DFT results

Calculations on CaPt6CuB2 (No. 191) with r2SCAN meta-GGA yield a R(450 nm) of 57 %, a R(550 nm) of 61 %, a R(633 nm) of 62 % and a R(650 nm) of 63 %.

Calculations on Ba2PdPt3 (No. 166) with r2SCAN meta-GGA yield a R(450 nm) of 42 %, a R(550 nm) of 59 %, a R(633 nm) of 55 % and a R(650 nm) of 55 %.